{"compound": "Cu3AsO3", "space_group": "R3c", "method": "r2SCAN+U", "magnetization M [μ_B/atom]": 0.00}
{"compound": "Sc3Zr2N4", "space_group": "R-3m", "method": "r2SCAN, with independent particles", "film extinction coefficient at 365 nm": 0.89, "optical constant n of the film at a wavelength of 365 nm": 1.75}
{"compound": "Nb2CAs MAX phase", "space_group": "P63/mmc", "system": "spin-orbit: if heavy", "method": "r²SCAN", "electrical resistivity due to phonon scattering at 300 K along the least resistive direction [μΩ cm]": 14.85, "electrical resistivity anisotropy ratio (max/min)": 1.37, "r2SCAN Ziman electron-phonon resistivity at 77 K, SOC-corrected where applicable [μΩ cm]": 1.84, "temperature coefficient of the phonon-limited resistivity at 300 K (r2SCAN, with any spin-orbit correction) [% per K]": 0.411, "τ_Drude (300 K, r2SCAN, SOC-corrected where applicable) [fs]": 10.3, "unscreened plasma frequency (r2SCAN, spin-orbit corrected where applicable) [eV]": 5.13}
{"compound": "LiZnAlP2", "space_group": "I212121", "method": "r2SCANh", "static k value": 11.4}
{"compound": "Y3ON", "space_group": "C2/m", "method": "r²SCAN", "magnetization M [μ_B/atom]": 0.00}
{"compound": "CsRb2Ag2GaS4", "space_group": "P21/c", "method": "r2SCAN+rVV10", "V/N [A^3/atom]": 30.6}
{"compound": "InTl3Sb2Te2Se4", "space_group": "P3m1", "method": "HSE06", "computed band-gap energy [eV]": 0.23}
{"compound": "InTaOF4", "space_group": "P4/mmm", "method": "HSE06", "ΔEf [eV/atom]": -2.89}